{"formula": "MnFeAl2", "case": "(110) film, about 8 Å thick, with Ti for the outermost Al", "xc": "DFT (PBEsol)", "vacuum work function [eV]": 4.9}
{"formula": "CoPd2", "sg": "C2/m", "case": "(100) surface, 19.4 Å film", "xc": "DFT (PBEsol)", "vacuum work function [eV]": 4.8}
{"formula": "PdNi2Au3Sn6", "sg": "P-3m1", "case": "(10-10) surface, 7.1 Å film", "xc": "r2SCAN meta-GGA", "vacuum work function [eV]": 4.3}
{"formula": "B2 CaPd(110)", "case": "film 7.4 angstroms in thickness", "xc": "r²SCAN-L", "vacuum work function [eV]": 3.2}